DFT results

When Li2SrGeS4 in I-42m is calculated with DFT-r2SCAN, the mean Bader basin volume (Li) is 3.9 Å³, the mean Bader basin volume (Sr) is 19.2 Å³, the mean Bader basin volume (Ge) is 12.1 Å³ and the mean Bader basin volume (S) is 32.3 Å³.
When Sc2ZrRu2 in Cmmm is calculated with DFT-r2SCAN, the plasma frequency is 4.11 eV, the rms Fermi velocity is 5.32 ×10⁵ m/s, the resistivity times mean free path is 16.6 ×10⁻¹⁶ Ω m², the lowest plasma frequency is 3.72 eV, the highest plasma frequency is 4.60 eV and the resistivity times mean free path along best axis is 12.9 ×10⁻¹⁶ Ω m².
When CoGaAlS4 in P4122 is calculated with DFT-r2SCAN, the energy above hull is 45 meV/atom, the cohesive energy is 4.13 eV/atom and the density is 3.77 g/cm³.
When Mn3In2Br8 in C2/m is calculated with r2SCAN+U+rVV10, the band centre from the valence band top (filled shells, Br 4p) is -2.68 eV.
We ran DFT-r2SCAN on CaCu2S2 in Pnma and found that its hole mass (along b) is 0.35 m_e, its hole mass (along a) is 2.4 m_e and its hole mass (along c) is 3.7 m_e.
We ran r2SCAN+rVV10 shifted to the HSE06 gap on Na2BeSnCl6 in R3 and found that its refractive index at long wavelengths is 1.76, its electronic permittivity is 3.11, its refractive index at 589 nm is 1.80, its birefringence at long wavelengths is 0.054, its birefringence at 589 nm is 0.059 and its Abbe number is 26.
We ran DFT-r2SCAN on Fe4CoPt3 in I4/mmm and found that its magnetisation is 1.68 T and its spin polarisation at Fermi level is -71 %.
When KCr3O8 in C2/m is calculated with r2SCAN+U shifted to the HSE06 gap, the onset of direct absorption at 1 per μm is 3.25 eV, the theoretical onset above band gap is 0.12 eV, the onset of direct absorption at 10 per μm is 3.35 eV, the direct absorption at 589 nm is 0.00 per μm and the efficiency of an ideal solar cell 0.5 μm thick by direct absorption is 2.4 %.